{"compound": "Pb4Zr3TiO12", "space_group": "P1", "method": "DFT-r2SCAN", "refractive indices for light polarised (at θ = 72° from z and φ = −95° from x)": 2.352, "refractive indices for light polarised (at θ = 23° from z and φ = 126° from x)": 2.426, "refractive indices for light polarised (at θ = 76° from z and φ = −1° from x)": 2.431}
{"compound": "CaZn3F8", "space_group": "Cm", "method": "DFT-r2SCAN", "refractive indices for light polarised (at θ = 55° from z and φ = 180° from x)": 1.493, "refractive indices for light polarised (along b)": 1.499, "refractive indices for light polarised (at θ = 35° from z and φ = 0° from x)": 1.499}
{"compound": "YAgSe2", "space_group": "P-42_1m", "method": "DFT-r2SCAN", "refractive indices for light polarised (across c)": 2.841, "refractive indices for light polarised (along c)": 2.714}
{"compound": "alpha-quartz-type BAsO4", "measured": "BAsO4 (I-4): refractive index = 1.681 (at 589 nm, in the basal plane), refractive index = 1.69 (at 589 nm, along c)", "method": "DFT-r2SCAN", "refractive indices for light polarised (across c)": 1.740, "refractive indices for light polarised (along c)": 1.775}